Simulation summary

| crystal | symmetry | case | theory | result |
|---|---|---|---|---|
| Zn4CoFe2GaSn4N12 | C2, No. 5 | - | DFT (r2SCAN) | enthalpy of formation -0.06 eV atom⁻¹ |
| Cs3NiO3 | P21/c | temperature: 300 | r²SCAN+U | r2SCAN+U BTE 4ph share of heat-carrying phonon scattering at room temperature 17.0 %; r2SCAN+U BTE phonon MFP at 50% thermal conductivity accumulation at room temperature 4.0 nm |
| pyrite-type MgTe2 | Pa-3, No. 205 | temperature: 300 | r²SCAN+rVV10 | c-axis lattice thermal conductivity at room temperature from the Boltzmann transport equation with r2SCAN 4.38 W m⁻¹ K⁻¹ |
| TiNb2C3 | I4_1/amd, No. 141 | - | isotropic Eliashberg theory in r²SCAN | T_c from the isotropic Eliashberg equations using r2SCAN with any SOC correction applied 6.9 K |
| cubic CsLiMoO4 | - | - | DFT (r2SCAN) | bulk modulus B_0 37 GPa |
| KZnAs | P6_3/mmc, No. 194 | - | evGW0 from r²SCAN | minimum vertical QP gap in eigenvalue-only self-consistent GW with fixed W (evGW0) 1.55 eV |
| Tl6TeO12 (21-34) | R-3, No. 148 | - | DFT (r2SCAN) | E_surf 0.77 J m⁻² |
| Cd3Ga2As2Se2S | Imm2, No. 44 | - | DFT (r2SCAN) | bulk modulus B_0 60 GPa |
| Ca6AgIn2 (301) | P4_2/mnm, No. 136 | - | DFT (r2SCAN) | work function 3.15 eV |
| Bi12Ir15Sb5S16 | R3, No. 146 | - | r²SCAN+rVV10 | enthalpy of formation -0.36 eV atom⁻¹ |
| Be3FeO4 | P-43m | - | r²SCAN+U | average volume per atom 8.2 Å³/atom |
| Y2H3Te | P-3m1, No. 164 | - | DFT (r2SCAN) | total magnetic moment per atom 0.00 μB/atom |
| TiNbC2 | R-3m, No. 166 | - | DFT (PBEsol) | logarithmically averaged phonon energy ħω_log 39.3 meV; defect-free London length λ_L 42 nm; ξ_0 (clean limit) 198 nm; superconducting gap variation over the Fermi surface 34 %; electron–phonon coupling constant times mean square phonon energy 1286 meV² |
| LiAg2SbS4 | I-42m, No. 121 | - | DFT (r2SCAN) | enthalpy of formation -0.44 eV atom⁻¹ |
| Cu3AgBe2 | Imm2, No. 44 | - | DFT (r2SCAN) | enthalpy of formation 0.03 eV atom⁻¹ |
| Ge2SeS | Pmc21 | temperature: 900, bands: hse06, carriers: electrons, doping: 19 | perturbation theory (r²SCAN) | electronic contribution to the dielectric constant as entered in AMSET 10.4 |